According to r2SCAN+rVV10, AgMg2SnSe4 in I-42m, No. 121 has an electric field gradient Vzz at Sn of -2.77 ×10²¹ V/m², an asymmetry parameter of the electric field gradient at Sn of 0.00, an electric field gradient Vzz at Se of 16.6 ×10²¹ V/m² and an asymmetry parameter of the electric field gradient at Se of 0.07. According to r2SCAN+rVV10, HfSe5 in Cmcm has an electric field gradient Vzz at Hf of -3.36 ×10²¹ V/m², an asymmetry parameter of the electric field gradient at Hf of 0.48, an unsigned quadrupole coupling constant (QCC) of Hf of 274 MHz and a highest ν_NQR(Hf) of 57.3 MHz. At the r2SCAN meta-GGA level, Tl3BO3 in P6_3/m, No. 176 shows an electric field gradient Vzz at O of -5.04 ×10²¹ V/m², an asymmetry parameter of the electric field gradient at O of 0.67, an unsigned quadrupole coupling constant (QCC) of O of 3.12 MHz and a highest ν_NQR(O) of 0.872 MHz. According to r2SCAN meta-GGA, Fe2Ni in P-3m1, No. 164 has an electric field gradient Vzz at Fe of 0.72 ×10²¹ V/m², an asymmetry parameter of the electric field gradient at Fe of 0.00, an electric field gradient Vzz at Ni of -0.82 ×10²¹ V/m², an asymmetry parameter of the electric field gradient at Ni of 0.00, an unsigned quadrupole coupling constant (QCC) of Ni of 3.20 MHz and a highest ν_NQR(Ni) of 1.60 MHz. At the r2SCAN+rVV10 level, CsKSnTeSe2 in P-1, No. 2 shows an electric field gradient Vzz at Cs of -5.41 ×10²¹ V/m², an asymmetry parameter of the electric field gradient at Cs of 0.39, an unsigned quadrupole coupling constant (QCC) of Cs of 0.448 MHz, a highest ν_NQR(Cs) of 0.095 MHz, an electric field gradient Vzz at K of 0.66 ×10²¹ V/m² and an asymmetry parameter of the electric field gradient at K of 0.50. According to r2SCAN meta-GGA, BiAlAsO6 in P-31c, No. 163 has an electric field gradient Vzz at Bi of -10.7 ×10²¹ V/m², an asymmetry parameter of the electric field gradient at Bi of 0.00, an unsigned quadrupole coupling constant (QCC) of Bi of 110 MHz, a highest ν_NQR(Bi) of 18.3 MHz, an electric field gradient Vzz at Al of 0.89 ×10²¹ V/m² and an asymmetry parameter of the electric field gradient at Al of 0.00. At the r2SCAN meta-GGA level, Pt5HgP in P4/mmm, No. 123 shows an electric field gradient Vzz at P of 0.95 ×10²¹ V/m² and an asymmetry parameter of the electric field gradient at P of 0.00. According to r2SCAN meta-GGA, KLiCuF6 in C2/m, No. 12 has an electric field gradient Vzz at K of -1.73 ×10²¹ V/m², an asymmetry parameter of the electric field gradient at K of 0.16, an unsigned quadrupole coupling constant (QCC) of K of 2.53 MHz, a highest ν_NQR(K) of 1.27 MHz, an electric field gradient Vzz at Cu of -3.69 ×10²¹ V/m² and an asymmetry parameter of the electric field gradient at Cu of 0.01. According to r2SCAN meta-GGA, Ag5ScSe4 in C2/m, No. 12 has an electric field gradient Vzz at Sc of 1.04 ×10²¹ V/m², an asymmetry parameter of the electric field gradient at Sc of 0.26, an unsigned quadrupole coupling constant (QCC) of Sc of 5.54 MHz and a highest ν_NQR(Sc) of 1.18 MHz. According to r2SCAN meta-GGA, NbMnCo in Imma has an electric field gradient Vzz at Nb of -0.79 ×10²¹ V/m², an asymmetry parameter of the electric field gradient at Nb of 0.40, an unsigned quadrupole coupling constant (QCC) of Nb of 6.14 MHz, a highest ν_NQR(Nb) of 1.01 MHz, an electric field gradient Vzz at Mn of 1.76 ×10²¹ V/m² and an asymmetry parameter of the electric field gradient at Mn of 0.60. At the r2SCAN meta-GGA level, NaPt3O4 in Pm-3n, No. 223 shows an electric field gradient Vzz at Na of 0.00 ×10²¹ V/m², an electric field gradient Vzz at O of -16.5 ×10²¹ V/m², an asymmetry parameter of the electric field gradient at O of 0.00, an unsigned quadrupole coupling constant (QCC) of O of 10.2 MHz and a highest ν_NQR(O) of 3.06 MHz. At the r2SCAN+U+rVV10 level, K3PbMn2Cl9 in P-3m1, No. 164 shows an electric field gradient Vzz at Pb of -8.34 ×10²¹ V/m², an asymmetry parameter of the electric field gradient at Pb of 0.00, an electric field gradient Vzz at Mn of 0.20 ×10²¹ V/m², an asymmetry parameter of the electric field gradient at Mn of 0.00, an unsigned quadrupole coupling constant (QCC) of Mn of 1.62 MHz and a highest ν_NQR(Mn) of 0.486 MHz. At the r2SCAN meta-GGA level, Na4CdU3N8 in R-3m, No. 166 shows an electric field gradient Vzz at Cd of 9.16 ×10²¹ V/m², an asymmetry parameter of the electric field gradient at Cd of 0.00, an electric field gradient Vzz at U of -71.0 ×10²¹ V/m² and an asymmetry parameter of the electric field gradient at U of 0.90. According to r2SCAN meta-GGA, Cr2Rh8Pt in C2/m, No. 12 has an electric field gradient Vzz at Cr of -0.73 ×10²¹ V/m², an asymmetry parameter of the electric field gradient at Cr of 0.83, an unsigned quadrupole coupling constant (QCC) of Cr of 2.65 MHz and a highest ν_NQR(Cr) of 1.47 MHz. At the r2SCAN+rVV10 level, RuIrBi6 in C2/m shows an electric field gradient Vzz at Ru of 2.59 ×10²¹ V/m², an asymmetry parameter of the electric field gradient at Ru of 0.28, an unsigned quadrupole coupling constant (QCC) of Ru of 28.8 MHz and a highest ν_NQR(Ru) of 8.50 MHz. At the r2SCAN+rVV10 level, RbInP2S7 in C2, No. 5 shows an electric field gradient Vzz at Rb of 3.29 ×10²¹ V/m², an asymmetry parameter of the electric field gradient at Rb of 0.58, an unsigned quadrupole coupling constant (QCC) of Rb of 10.6 MHz, a highest ν_NQR(Rb) of 5.59 MHz, an electric field gradient Vzz at In of -2.51 ×10²¹ V/m² and an asymmetry parameter of the electric field gradient at In of 0.43. At the r2SCAN meta-GGA level, Y2Co in Pnma, No. 62 shows an electric field gradient Vzz at Co of -4.20 ×10²¹ V/m², an asymmetry parameter of the electric field gradient at Co of 0.17, an unsigned quadrupole coupling constant (QCC) of Co of 42.7 MHz and a highest ν_NQR(Co) of 9.12 MHz. At the r2SCAN meta-GGA level, LiCePO in P4/nmm, No. 129 shows an electric field gradient Vzz at O of 0.57 ×10²¹ V/m², an asymmetry parameter of the electric field gradient at O of 0.00, an unsigned quadrupole coupling constant (QCC) of O of 0.356 MHz and a highest ν_NQR(O) of 0.107 MHz. At the r2SCAN meta-GGA level, Sr3Ag9Al2 in Immm shows an electric field gradient Vzz at Al of 1.78 ×10²¹ V/m², an asymmetry parameter of the electric field gradient at Al of 0.99, an unsigned quadrupole coupling constant (QCC) of Al of 6.31 MHz and a highest ν_NQR(Al) of 1.67 MHz. At the r2SCAN meta-GGA level, Sc2MnC3 in Pbam, No. 55 shows an electric field gradient Vzz at Mn of -3.35 ×10²¹ V/m², an asymmetry parameter of the electric field gradient at Mn of 0.54, an unsigned quadrupole coupling constant (QCC) of Mn of 26.7 MHz and a highest ν_NQR(Mn) of 7.63 MHz. According to r2SCAN+U, Bi2CoPtO8 in Cmmm, No. 65 has an electric field gradient Vzz at Bi of 21.3 ×10²¹ V/m², an asymmetry parameter of the electric field gradient at Bi of 0.85, an unsigned quadrupole coupling constant (QCC) of Bi of 217 MHz, a highest ν_NQR(Bi) of 34.0 MHz, an electric field gradient Vzz at Co of -10.4 ×10²¹ V/m² and an asymmetry parameter of the electric field gradient at Co of 0.49. At the r2SCAN meta-GGA level, TlSmMo2O8 in P4/nnc, No. 126 shows an electric field gradient Vzz at O of -2.43 ×10²¹ V/m², an asymmetry parameter of the electric field gradient at O of 0.96, an unsigned quadrupole coupling constant (QCC) of O of 1.51 MHz and a highest ν_NQR(O) of 0.401 MHz. At the r2SCAN+U+rVV10 level, KMn5Br12 in C2/m shows an electric field gradient Vzz at K of 0.37 ×10²¹ V/m², an asymmetry parameter of the electric field gradient at K of 0.06, an unsigned quadrupole coupling constant (QCC) of K of 0.540 MHz and a highest ν_NQR(K) of 0.270 MHz. At the r2SCAN meta-GGA level, YIr3B in Pm-3m, No. 221 shows an electric field gradient Vzz at Y of 0.00 ×10²¹ V/m² and an electric field gradient Vzz at B of 0.00 ×10²¹ V/m². At the r2SCAN+rVV10 level, AcAgCl4 in C2/m, No. 12 shows an electric field gradient Vzz at Ag of 9.79 ×10²¹ V/m², an asymmetry parameter of the electric field gradient at Ag of 0.18, an electric field gradient Vzz at Ac of 2.80 ×10²¹ V/m², an asymmetry parameter of the electric field gradient at Ac of 0.04, an electric field gradient Vzz at Cl of -3.57 ×10²¹ V/m² and an asymmetry parameter of the electric field gradient at Cl of 0.50. According to r2SCAN meta-GGA, Ca2Au6Ge3 in P-62m has an electric field gradient Vzz at Ca of 1.15 ×10²¹ V/m², an asymmetry parameter of the electric field gradient at Ca of 0.00, an unsigned quadrupole coupling constant (QCC) of Ca of 1.14 MHz and a highest ν_NQR(Ca) of 0.243 MHz. At the r2SCAN meta-GGA level, RbGa(SeO4)2 in P-3, No. 147 shows an electric field gradient Vzz at Rb of 4.59 ×10²¹ V/m², an asymmetry parameter of the electric field gradient at Rb of 0.00, an unsigned quadrupole coupling constant (QCC) of Rb of 14.8 MHz, a highest ν_NQR(Rb) of 7.42 MHz, an electric field gradient Vzz at Ga of -0.66 ×10²¹ V/m² and an asymmetry parameter of the electric field gradient at Ga of 0.00. At the r2SCAN meta-GGA level, NiIr2Zn in C2/m, No. 12 shows an electric field gradient Vzz at Ni of -1.39 ×10²¹ V/m², an asymmetry parameter of the electric field gradient at Ni of 0.58, an unsigned quadrupole coupling constant (QCC) of Ni of 5.43 MHz, a highest ν_NQR(Ni) of 2.86 MHz, an electric field gradient Vzz at Zn of -5.67 ×10²¹ V/m² and an asymmetry parameter of the electric field gradient at Zn of 0.30. At the r2SCAN+rVV10 level, AgPd4Te8 in F-43m shows an electric field gradient Vzz at Ag of 0.00 ×10²¹ V/m², an electric field gradient Vzz at Pd of -2.14 ×10²¹ V/m², an asymmetry parameter of the electric field gradient at Pd of 0.00, an unsigned quadrupole coupling constant (QCC) of Pd of 34.2 MHz and a highest ν_NQR(Pd) of 10.3 MHz. According to r2SCAN+U, SrAlCr2O8 in Cm, No. 8 has an electric field gradient Vzz at Sr of -10.4 ×10²¹ V/m², an asymmetry parameter of the electric field gradient at Sr of 0.04, an unsigned quadrupole coupling constant (QCC) of Sr of 76.4 MHz, a highest ν_NQR(Sr) of 12.7 MHz, an electric field gradient Vzz at Al of -0.34 ×10²¹ V/m² and an asymmetry parameter of the electric field gradient at Al of 0.03. According to r2SCAN+rVV10, C6H2K2N2O4 in Pnma has an electric field gradient Vzz at K of 1.14 ×10²¹ V/m², an asymmetry parameter of the electric field gradient at K of 0.73, an unsigned quadrupole coupling constant (QCC) of K of 1.67 MHz, a highest ν_NQR(K) of 0.906 MHz, an electric field gradient Vzz at N of -9.57 ×10²¹ V/m² and an asymmetry parameter of the electric field gradient at N of 0.34. At the r2SCAN meta-GGA level, YMgRh2 in P4/mmm shows an electric field gradient Vzz at Y of -2.37 ×10²¹ V/m², an asymmetry parameter of the electric field gradient at Y of 0.00, an electric field gradient Vzz at Mg of 0.12 ×10²¹ V/m², an asymmetry parameter of the electric field gradient at Mg of 0.00, an unsigned quadrupole coupling constant (QCC) of Mg of 0.559 MHz and a highest ν_NQR(Mg) of 0.168 MHz.